1. trigonal IrFeNi6 (P-3m1, trigonal): r2SCAN meta-GGA magnetic moment per atom 1.1 μB per atom
2. tetragonal CoMnN2 (I-42d, tetragonal): r2SCAN meta-GGA calculated energy gap 0.0 eV